Computed values

formula, case, method, remark, result
(101) surface of α-cristobalite SiO2 with a single-silanol density of 4.9 nm⁻², "Cl atom (in C6H18ClInSbSi2; bonded to In; accepting an H bond from O) of the adsorbed product of the step O-InCl2* + Sb(SiMe3)3 → O-InCl(Sb(SiMe3)2)* + SiMe3Cl (earlier: InCl3 monomer binds at O-H and loses Cl as HCl), surface coverage 0.61 nm⁻²", r2SCAN ΔSCF on r2SCAN+rVV10 geometries, "its lab check passed, but had no case like this; the product may have lower forms; less sure, as electrons probably drifted into a level that the hole pulls down", "EB(Cl 2p3/2) (adsorbate-free surface E_vac = 0, calibrated to one experimental line) 204.39 eV"
fluorinated α-Al2O3(1-102) slab with 8.2 terminal plus 8.2 bridging F/nm², "Cl atom (in Cl3Hf; bonded to Hf; one of 3 alike) of reacted HfCl4 (split into Cl3Hf (on F) and Cl (on Al)), surface coverage 0.82 nm⁻²", r2SCAN ΔSCF on r2SCAN+rVV10 geometries, "its lab check passed, but had no case like this; the surface is metastable, as it has a lower form; other products may be lower", "EB(Cl 2p3/2) (adsorbate-free surface E_vac = 0, calibrated to one experimental line) 207.48 eV"
bare Cu(111), "Cl atom (bonded to P; one of 3 alike) of intact adsorbed POCl3, coverage 1.14 per nm²", r2SCAN ΔSCF on r2SCAN+rVV10 geometries, "its lab check passed, but had no case like this; at best metastable, as a reacted form is lower", "Cl 2p3/2 binding energy (referenced to the Fermi level, calibrated to one measured line) 200.49 eV"
bare m-HfO2(001) surface, "Cl atom (bonded to Al) of intact adsorbed AlCl3, surface coverage 0.95 nm⁻²", r2SCAN ΔSCF on r2SCAN+rVV10 geometries, "its lab check passed, but had no case like this; the surface is metastable, as it has a lower form; at best metastable, as a reacted form is lower", "EB(Cl 2p3/2) (adsorbate-free surface E_vac = 0, calibrated to one experimental line) 203.51 eV"